Calculated properties

Li$_2$TaNbO$_6$ in P4/mmm | GGA-PBEsol | lowest optical phonon frequency at Γ (imaginary shown as negative) -233.3 cm⁻¹ | mean electronic dielectric constant ε$_∞$ 5.721 | isotropically averaged refractive index n(λ → ∞) 2.392 | birefringence (n$_e$ − n$_o$) 0.000
TaVC$_2$ in P4/mmm | GGA-PBEsol | average volume per atom 10.0 Å^3/atom